Simulation summary

crystal	system	method	remark	quadrupole coupling C_Q of ⁶⁷Zn [MHz]
InGaZnO₄ in the amorphous state	Zn atom (bonded to 4 O; 3.60 Å from the defect) at an O vacancy (charge 0; the missing O was bonded to 1 In and 2 Ga; nearest metals Ga at 1.6 Å, Ga at 1.8 Å, In at 2.3 Å, Zn at 2.9 Å and Zn at 3.0 Å)	LAK on r2SCAN geometries	such values missed their lab check; a learned potential made the glass	22.4